HfCo2Ga (space group P63/mmc), W substituting for Hf, 12.5% W by r²SCAN+rVV10 => density of states within about 0.4 eV of the Fermi level 0.998 states/eV per atom
MoVS2Se2 (space group Pm), neutral antisite sulfur on the molybdenum sublattice (next to 4 S and 2 Se), cell size N_atoms = 24 by TM => density of states within about 0.4 eV of the Fermi level 0.352 states/eV per atom, spin polarisation near the Fermi level -14.80 %, net spin moment of the cell 3.557 μB, largest spin moment on one atom 0.868 μB
YSc2Cu (space group Cmcm) by rMS-RPBEl => density of states within about 0.4 eV of the Fermi level 1.059 states/eV per atom
NpCuPO (space group P4/nmm), neutral antisite copper on the phosphorus sublattice, cell size N_atoms = 32 by DFT-LDA => density of states within about 0.4 eV of the Fermi level 1.290 states/eV per atom, spin polarisation near the Fermi level 88.28 %, net spin moment of the cell 25.75 μB, largest spin moment on one atom 2.695 μB
MnNiN2 (space group I-42d), zinc at the nickel position, 1/8 substitution by DFT-LDA => density of states within about 0.4 eV of the Fermi level 0.691 states/eV per atom
Cu5Si2S7 (space group C2), neutral N interstitial, 28-atom cell by DFT (PBEsol) (remark: doubtful: it relaxed to a cell whose proportions differ from the given one's by over 8%) => density of states within about 0.4 eV of the Fermi level 0.352 states/eV per atom
CaAg4P2 (space group Cmmm), Si substituting for P, 8.33% Si by HSE06 hybrid DFT => density of states within about 0.4 eV of the Fermi level 0.194 states/eV per atom
MgZr2Mo (space group P4/mmm), neutral magnesium monovacancy, cell size N_atoms = 32 by r²SCAN+SOC => density of states within about 0.4 eV of the Fermi level 0.887 states/eV per atom
Mn3Pd4In (space group I4/mmm), Ga substituting for In, 1 in 4 by r2SCAN meta-GGA => density of states within about 0.4 eV of the Fermi level 0.341 states/eV per atom, net spin moment of the cell 0.076 μB, largest spin moment on one atom 4.274 μB
TiHf2NbO8 (space group P1) by r2SCAN meta-GGA => density of states within about 0.4 eV of the Fermi level 0.249 states/eV per atom, spin polarisation near the Fermi level 79.78 %, largest spin moment on one atom 0.510 μB
A15 Ta3Pt, neutral tantalum monovacancy, cell size N_atoms = 32 by DFT (PBEsol) => density of states within about 0.4 eV of the Fermi level 0.843 states/eV per atom
HfTa5Mo6 (space group Immm), neutral tantalum monovacancy (site 3 of 3), cell size N_atoms = 24 by DFT (PBEsol) => density of states within about 0.4 eV of the Fermi level 0.975 states/eV per atom
VNi2Si3 (space group R3m), As substituting for Si (site 2 of 3), 1 in 12 by AM05 => density of states within about 0.4 eV of the Fermi level 0.527 states/eV per atom
Tl2Fe3S4 (space group C2/m) by r²SCAN+rVV10 => density of states within about 0.4 eV of the Fermi level 0.704 states/eV per atom
GdNi4As2 (space group P42/mnm) by r2SCAN meta-GGA => density of states within about 0.4 eV of the Fermi level 0.758 states/eV per atom, spin polarisation near the Fermi level -6.73 %, largest spin moment on one atom 7.069 μB
Sr2Mg4InGe3 (space group P-4m2), neutral Ge-on-Mg antisite (site 2 of 3), 30-atom cell by DFT (PBEsol) => density of states within about 0.4 eV of the Fermi level 0.260 states/eV per atom